DFT results

1. orthorhombic ZnSiN$_2$(010)/wolframite-type NiWO$_4$(120): r2SCAN+rVV10 with HSE06 band edges valence offset (film less substrate) 1.45 eV, conduction offset (film less substrate) 2.44 eV